When LaCoSi [P4/nmm] is calculated with r2SCAN, the magnetic moment per atom is 0.13 Bohr magnetons per atom.

When HgRhF₆ [R3̄, No. 148] is calculated with r2SCAN, the magnetic moment per atom is 0.12 Bohr magnetons per atom.

When Eu2Rh4AsP3 [Amm2] is calculated with HSEsol, the magnetic moment per atom is 1.47 Bohr magnetons per atom.

We ran r2SCAN on Zr₂Co₂Ag [Immm, No. 71] ((001) plane strained biaxially by +0.75%) and found that its magnetic moment per atom is 0.16 Bohr magnetons per atom.